| Formula | Symmetry | Case | Theory | Remark | Result |
|---|---|---|---|---|---|
| calcium on the gallium site near the Al$_{2}$O$_{3}$/GaN(0001) interface | - | Ga-face GaN(0001)/Al$_{2}$O$_{3}$, interface no. 1, 3.3 Å on the GaN side | r²SCAN | one site in one model; a metastable level in HSE06; involves a charge at which the stack's own anions bond to each other; the same calculation in HSE06 missed its lab check | transition level above valence band of GaN (+1/0) 0.02 eV |
| WSi$_{2}$ (tungsten silicide) | I4/mmm | diffusion of interstitial osmium | r²SCAN | - | Bader charge of Os (in the lowest state) -3.19 e; magnetic moment of Os (in the lowest state) 0 μB; relaxation volume (in the lowest state) 29.1 Å³; shortest Os-Si distance (in the lowest state) 2.17 Å; shortest Os-W distance (in the lowest state) 2.67 Å |